When MnRhCoGe (space group F-43m) is calculated with PBEsol+DMFT, the highest long-lived on-site d-electron moment in the paramagnetic (PM) phase is 3.642 μ_B and the largest equal-time local magnetic moment of any d shell is 3.782 μ_B.
We ran r2SCAN+D4 on Ag2BC11F10 (space group Cm, monoclinic) (distant dopant pair) and found that its total spin moment ms of the cell is 0.000 μ_B, its max. atomic spin moment ms is 0.131 μ_B and its pair interaction energy E_int (negative values indicate attraction) is -0.004 eV.
We ran r2SCAN-L on an Al atom occupying a Si lattice site in Nb2TiSi2 (space group P4/mbm, tetragonal) (1 out of 12) (remark: doubtful: it includes the strain energy of another functional's geometry) and found that its substitution energy E_sub is 0.74 eV.
We ran r2SCAN0 on a neutral Hg-on-Te antisite (next to 3 Cd and 1 Hg) in ordered Cd0.5Hg0.5Se0.5Te0.5 (space group P3m1, trigonal) (calculated in a cell of 32 atoms) and found that its calculated widest DOS gap near the Fermi level EF is 1.167 eV and its calculated energy gap between occupied and unoccupied states is 1.167 eV.
We ran HSE06 hybrid DFT on W3Ta5 (space group R32, rhombohedral) (remark: doubtful: it includes the strain energy of another functional's geometry) and found that its enthalpy of mixing ΔH_mix with respect to pure Pm-3n tungsten and Pm-3n tantalum is 22.25 meV/atom.
We ran GGA-PBEsol on the (0001) surface of AmCl3 (space group P63/m) (8.2 Å film) (remark: doubtful) and found that its workfunction is 6.07 eV.
When RaPo (space group Fm-3m, cubic) is calculated with GGA-PBEsol, the calculated widest DOS gap near the Fermi level EF is 1.486 eV and the calculated energy gap between occupied and unoccupied states is 1.486 eV.
We ran DFT-LDA on Ba2Sr3Au2O8 (space group Fmm2) (remark: doubtful: it includes the strain energy of another functional's geometry) and found that its energy of mixing ΔE_mix (reference states: Ba5Au2O8 and Sr5Au2O8, both in space group I4/mmm) is -2.594 meV/atom.
When Cr substituting for Si in SiN2 (space group Pa-3) (1 in 16) is calculated with r2SCAN meta-GGA, the substitution energy E_sub is 2.47 eV.
We ran r2SCAN meta-GGA on Co2TiZr2Si3 (space group Cmc2_1, orthorhombic) and found that its formation enthalpy is -0.81 eV/atom.
When Cs2SnCl3Br (space group I4mm) is calculated with r2SCAN+D3(BJ), the calculated widest DOS gap near the Fermi level EF is 1.734 eV and the calculated energy gap between occupied and unoccupied states is 1.734 eV.
We ran HSE06 hybrid DFT on a W atom occupying a Ti lattice site (site 3 of 3) in Ti3NbHfC5 (space group R3m, rhombohedral) (1 out of 12) and found that its density of electronic states g(E) within roughly 0.4 eV on either side of the Fermi level is 0.184 states/eV per atom.
We ran PET-OMat-S (machine-learned potential) on Al6Cu2CoRh (space group P3m1, trigonal) and found that its formation enthalpy is -0.45 eV/atom.
When HfZrSi2C4 (space group P3m1) is calculated with SCAN+rVV10, the median optical transition energy E_med is 4.080 eV.
When a neutral vacant F site (site 1 of 3) in a sheet of MgSb2F8 (calculated in a cell of 33 atoms) is calculated with r2SCAN meta-GGA (remark: doubtful), the conduction band minimum below the vacuum level is 2.68 eV.
When a neutral Se vacancy (site 7 of 8) in Nb2WMoSe8 (space group P3m1) (36-atom cell, from the pure elements) is calculated with PET-OMat-S (machine-learned potential) (remark: doubtful: it includes the strain energy of another functional's geometry), the formation energy E_f is 2.62 eV.
We ran HSE06 hybrid DFT on InAgNi2(10-10) surface (space group P-3m1, trigonal) (10.2-Å-thick slab) (remark: doubtful: it includes the strain energy of another functional's geometry) and found that its surface energy γ is 1.17 J m-2.
When Al2GeO5 (space group Cmcm) is calculated with MACE-MPA-0 (machine-learned potential), the bulk modulus B0 is 186 GPa.
We ran r2SCAN+D3(BJ) on a Cl atom occupying an O lattice site (5-fold site) in 6H-Ta2SrBa3O9 (1 out of 18) and found that its calculated widest DOS gap near the Fermi level EF is 3.409 eV and its calculated energy gap between occupied and unoccupied states is 0.695 eV.
When a Cs atom occupying a Rb lattice site (site 1 of 2) in rubidium chloride (space group R3m, rhombohedral) (1 out of 14) is calculated with GGA-PBEsol, the substitution energy E_sub is -0.02 eV.
We ran HSE12+SOC on a film with its surfaces parallel to the (100) planes of silver aluminate (ca. 11 Å thick) and found that its calculated band gap Eg is 2.19 eV.
When a film with its surfaces parallel to the (11-20) planes of Zn2MgSrGe2 (thickness: approx. 9 Å, indexing: ordered cell, substitution: Ag for outermost Zn) is calculated with GGA-PBEsol, the average distance from each atom to its closest neighbor is 2.676 angstrom, the height difference Δz between the highest and lowest atoms is 6.732 angstrom and the nearest-neighbour distance from a substitution site to the rest of the slab is 2.580 angstrom.
We ran DFT-LDA on the (0001) surface of Fe4Co3 (space group R-3m) (17.0 Å film) (remark: doubtful: it includes the strain energy of another functional's geometry) and found that its surface energy γ is 2.97 J m-2.
When Sc substituting for Hf (site 2 of 4) in Hf7C3 (space group R-3m) (1 in 28) is calculated with r2SCAN meta-GGA, the lattice parameter along the a axis is 3.255 angstrom, the c-axis lattice parameter is 55.05 angstrom, the mean dopant–neighbour distance over the 6 closest atoms is 2.355 angstrom and the lattice volume change on a per-atom basis is 0.175 %.